DFT results

[DFT (r2SCAN)] reduced-density amorphous InGaZnO4 (ρ = 5.24 g cm⁻³), O atom (bonded to 2 Ga and 2 Zn; 2.96 Å from the defect) at interstitial H (charge -1; as H on metal; nearest metals In at 1.7 Å, Ga at 2.7 Å, Zn at 3.0 Å, Zn at 3.3 Å and Ga at 3.5 Å) (remark: such values missed their lab check; a learned potential made the glass; usually not the lowest form at this charge): quadrupole coupling C_Q of ¹⁷O = -2.74 MHz, field-gradient asymmetry η = 0.34